Simulation summary

According to MACE-MPA-0 (machine-learned potential), CsNbO3 [#99] (remark: without LO-TO splitting) has a highest-frequency Γ mode without LO–TO splitting of 812 1/cm.

At the r2SCAN level, ordered In0.2Al0.8P [#160] (under biaxial strain of +1% in the (0001) plane) (remark: without LO-TO splitting) shows a highest-frequency Γ mode without LO–TO splitting of 473 1/cm.

At the r2SCAN level, Sr3Ag2Sn2P4 [#164] (cell parameters taken from Sr3Ag2Zn2P4) (remark: without LO-TO splitting) shows a highest-frequency Γ mode without LO–TO splitting of 305 1/cm.

At the EAM (force field) level, Ta2Pd [P4/nmm] (+1.5% shear strain between [001] and [100]) (remark: without LO-TO splitting) shows a highest-frequency Γ mode without LO–TO splitting of 163 1/cm.